DFT results

With GGA-PBEsol, we obtain for a bismuth dopant on a ruthenium site (BiRu) in layered perovskite Sr$_2$RuO$_4$ (site fraction 1/5) a density of states within about 0.4 eV of the Fermi level of 0.417 states/eV per atom.

With LAK, we obtain for a sulfur dopant on an oxygen site (SO) (4-fold site) in O2 Pb1 (space group Pnma, #62) (dopant: S, 12.5%) (remark: doubtful: the average over energy may be far from the value at the Fermi level itself, and can even change the other way) a density of states within about 0.4 eV of the Fermi level of 0.133 states/eV per atom.

Calculations on a silver dopant on a niobium site (AgNb) in L21 NbRu$_2$Al (site fraction 1/8) with HSE yield a density of states within about 0.4 eV of the Fermi level of 0.225 states/eV per atom.

Calculations on Ca2PdCuAl4 (space group Amm2) with GGA-PBEsol yield a density of states within about 0.4 eV of the Fermi level of 0.397 states/eV per atom.

With MS0, we obtain for a neutral Ag interstitial in CaLa2Ag6 (space group P6/mmm) (27-atom cell) a density of states within about 0.4 eV of the Fermi level of 0.609 states/eV per atom.

Calculations on a silicon dopant on an indium site (SiIn) (site 1 of 7) in As1 In7 N3 P3 (space group Cm, #8) (dopant: Si, 7.14%) with GGA-PBEsol yield a density of states within about 0.4 eV of the Fermi level of 0.117 states/eV per atom.

Calculations on a scandium dopant on a molybdenum site (ScMo) (site 1 of 3) in Mo3 S7 Sn1 Te1 (space group P3m1, #156) (site fraction 1/9) with HSE yield a density of states within about 0.4 eV of the Fermi level of 0.096 states/eV per atom.

Calculations on a calcium dopant on a strontium site (CaSr) in Au4 Ge3 Sb1 Sr2 (space group C222, #21) (site fraction 1/6) with SOGGA yield a density of states within about 0.4 eV of the Fermi level of 0.377 states/eV per atom.

Calculations on Au3 Ba2 Ge1 Zn4 (space group P$\bar{4}$m2, #115) with HSEsol yield a density of states within about 0.4 eV of the Fermi level of 0.368 states/eV per atom.

With GGA-PBEsol, we obtain for a neutral sulfur vacancy (VS) in Mn1 S2 Zr6 (space group P31m, #157) (27 atoms per supercell) a density of states within about 0.4 eV of the Fermi level of 0.919 states/eV per atom and a largest spin moment on one atom of 0.000 μB.

With r2SCAN+rVV10, we obtain for a cobalt dopant on a nickel site (CoNi) (14-fold site) in Ge1 Ni2 (space group P6$_3$/mmc, #194) (site fraction 1/24) a density of states within about 0.4 eV of the Fermi level of 0.561 states/eV per atom.

With HISS+SOC, we obtain for B1 Pt2 (space group P6$_3$/mmc, #194) a density of states within about 0.4 eV of the Fermi level of 0.379 states/eV per atom.

Calculations on a hafnium dopant on a titanium site (HfTi) in Ni2 Si6 Ti1 (space group P$\bar{3}$m1, #164) (site fraction 1/4) with r²SCAN yield a density of states within about 0.4 eV of the Fermi level of 0.344 states/eV per atom.

With r2SCAN+SOC, we obtain for S4 V1 Zr1 (space group Pc, #7) a density of states within about 0.4 eV of the Fermi level of 0.218 states/eV per atom, a largest spin moment on one atom of 1.405 μB and a largest orbital moment on one atom, in size of 0.018 μB.

Calculations on Sn substituting for Ga (next to 6 Mg and 3 Sc) in MgScGa (space group P31m) (1 in 9) with r2SCAN+SOC yield a density of states within about 0.4 eV of the Fermi level of 0.507 states/eV per atom.

With GGA-PBEsol, we obtain for a lithium dopant on a copper site (LiCu) in B11 TiCu (dopant: Li, 25%) a density of states within about 0.4 eV of the Fermi level of 0.631 states/eV per atom.